First-principles data

formula & system & functional & remark & result \\
\hline
(In, F) co-substituted perovskite SrTiO$_{3}$ (1 In on Ti sites and 1 F on O sites per 4 formula units) & stress-free P1 cell, most stable ordering found, pseudocubic frame with a ≤ b ≤ c & PBEsol on r2SCAN+rVV10 geometries & not checked against measurements & average indium Born charge along a 4.04 e; average Z*$_{bb}$(In) 3.40 e; average Born effective charge of In along the c axis 4.24 e; average oxygen Born charge along a -2.94 e; average Z*$_{bb}$(O) -2.59 e; average Born effective charge of O along the c axis -2.83 e \\
anatase TiO2 with 4 In for Ti and 4 Ta for Ti in 8 formula units & lowest arrangement found, stress-free, space group P2/c, the ideal anatase cell's axes a ≤ b & PBEsol on r2SCAN+rVV10 geometries & not checked against measurements & average indium Born charge along a 3.89 e; average Z*$_{bb}$(In) 3.89 e; average Born effective charge of In along the c axis 3.51 e; average tantalum Born charge along a 5.73 e; average Z*$_{bb}$(Ta) 5.73 e; average Born effective charge of Ta along the c axis 5.72 e \\